orthorhombic Pu2NCl3 (space group Ibam) by DFT-r2SCAN => enthalpy of formation -2.21 eV per atom